formula; symmetry; case; method; remark; IP [eV]
LiYS2; I41/amd; (100) surface, 10.8 Å film; GGA-PBEsol; -; 5.38
MgNaRbO2; C2/c, monoclinic; (001) facet, 9.3 Å film; HLE16; -; 3.98
Cu2Ca2PAs; P-6m2, hexagonal; (11-20) facet, 8.1 Å film; HSE; -; 4.03
Zn3BeSeTe3; Cm, monoclinic; (010) facet, 4.1 Å film; HISS; -; 6.59
RaAg2SiSe4; I222; (100) surface, 10.3 Å film; HSE; doubtful: the cells may differ in a second way, such as a distortion that only some of them made, so their differences needn't come from the stated change; 5.29
lanthanum yttrium oxide (LaYO3); P6/mmm, hexagonal; (10-11) facet, 8.1 Å film; GGA-PBEsol; -; 4.02
Ca4BiTe2I; I4/mmm; (100) surface, 12.7 Å film; HSE; -; 4.45
Ca3Ag2F8; P2/m; (100) surface, 13.3 Å film; DFT-LDA; -; 6.04